Computed values

CaTiSiO5 (space group C2/c); hybrid DFT (HSE06); calculated energy band gap 4.7 eV